compound; symmetry; method; remark; result
Ru2Te; P63/mmc; PBEsol; -; "elastic constant C33 241.7 GPa; elastic constant C44 66.09 GPa; Poisson's ratio (Hill average) 0.373; longitudinal speed of sound in a polycrystal 5.013 km/s; transverse speed of sound in a polycrystal 2.255 km/s; elastic Debye temperature 292.7 K"
La2Mn2CSi2; C2/m; r2SCAN; -; "lattice constant a 11.15 Å; lattice constant b 4.049 Å; lattice constant c 7.242 Å; density 5.929 g/cm³; mean distance to the nearest neighbour 2.212 Å; β of the conventional cell 128.7 °"
Ti5Cu4Pt; P4/mmm; PET-OMat-S (machine-learned potential); -; volume 14.8 Å³/atom
Fe3Pt; Immm; PET-OMat-S (machine-learned potential); without LO-TO splitting; highest zone-center phonon frequency 266 cm-1
Sc4PtNi2Al; R-3m; SG4; -; density of states within about 0.2 eV of the Fermi level 0.690 states/eV per atom
Co2Se3; P21/m; r2SCAN; -; density of states within about 0.2 eV of the Fermi level 0.362 states/eV per atom
Rh2CoIn; I4/mmm; AM05; doubtful: it includes the strain energy of another functional's geometry; formation energy -0.04 eV/atom
In4AlP3SbAs; P1; HSE06; -; volume 26.7 Å³/atom